a bilayer of α-In2Se3-type In2Te3 (fourfold side down) on α-In2Se3-type In2Te3 (fourfold side up) in AcBbA AcCbA stacking (stacking sequence read from the bottom up, capital letters denote anions) was studied in optB86b-vdW (remark: not checked against measurements; sensitive to the choice of valence shells), where its spacing of the atomic planes bounding the van der Waals gap equals 4.138 Å. a two-layer HfSSe on SnS2 heterostructure in the AbC AcB stacking, with S-Hf-Se sequence from the bottom in the top layer (bottom-up stacking notation, uppercase anions, strained into a commensurate 1×1 cell) was studied in rev-vdW-DF2 (remark: not checked against measurements; sensitive to the choice of valence shells), where its spacing of the atomic planes bounding the van der Waals gap equals 3.032 Å. Within LDA, a bilayer of GaSe-type Ga2SeTe (Se-Ga-Ga-Te from the bottom) on SnSe2 in AbC AccA stacking (bottom-up stacking notation, uppercase anions, strained into a commensurate 1×1 cell) (remark: not checked against measurements; rough, as the gap is nearly or fully closed) is found to have a spacing of the atomic planes bounding the van der Waals gap of 2.955 Å, an electrostatic potential jump from the vacuum below to the vacuum above of 522.1 mV, a rigid-layer shear mode frequency of 15.0 cm-1 and an out-of-plane rigid-layer mode frequency of 27.0 cm-1.